Simulation summary

When neutral P_i in NiHfP2 in No. 129 (cell size N_atoms = 32) is calculated with OFR2 (remark: doubtful: the average over energy may be far from the value at the Fermi level itself, and can even change the other way), the near-Fermi-level density of states (DOS, window half-width ≈ 0.4 eV) is 0.403 states/eV per atom.
We ran r²SCAN on Li_Ni in ScMnNi4 in No. 216 (1 out of 16) and found that its near-Fermi-level density of states (DOS, window half-width ≈ 0.4 eV) is 0.713 states/eV per atom, its spin polarization near the Fermi level is -47.49 %, its net spin magnetisation per cell is 21.38 μ_B and its maximum spin magnetic moment on a single atom is 4.112 μ_B.
We ran GGA-PBEsol on neutral V_Au (14-fold site) in CaPd4Au8 in No. 12 (cell size N_atoms = 26) and found that its near-Fermi-level density of states (DOS, window half-width ≈ 0.4 eV) is 0.435 states/eV per atom.
When Ag substituting for Pt in Hf5Co2Pt in Fmmm (1 in 4) is calculated with r²SCAN, the near-Fermi-level density of states (DOS, window half-width ≈ 0.4 eV) is 0.855 states/eV per atom.
When neutral Si_Ru (14-fold site) in Ru5Si3 in No. 193 (cell size N_atoms = 32) is calculated with r²SCAN, the near-Fermi-level density of states (DOS, window half-width ≈ 0.4 eV) is 0.565 states/eV per atom.
When neutral V_B in Ta2FeB2 in No. 127 (cell size N_atoms = 30) is calculated with GGA-PBEsol, the near-Fermi-level density of states (DOS, window half-width ≈ 0.4 eV) is 0.503 states/eV per atom, the spin polarization near the Fermi level is 34.33 %, the net spin magnetisation per cell is 7.749 μ_B and the maximum spin magnetic moment on a single atom is 1.482 μ_B.
We ran GGA-PBEsol on Ta substituting for Hf (18-fold site) in Hf2Fe12P7 in P-6 (1 in 4) and found that its near-Fermi-level density of states (DOS, window half-width ≈ 0.4 eV) is 0.762 states/eV per atom, its spin polarization near the Fermi level is 5.03 %, its net spin magnetisation per cell is 2.512 μ_B and its maximum spin magnetic moment on a single atom is 0.724 μ_B.
We ran r2SCAN+SOC on neutral V_C in Hf2CSn in No. 166 (cell size N_atoms = 28) (remark: doubtful: the average over energy may be far from the value at the Fermi level itself, and can even change the other way) and found that its near-Fermi-level density of states (DOS, window half-width ≈ 0.4 eV) is 0.424 states/eV per atom.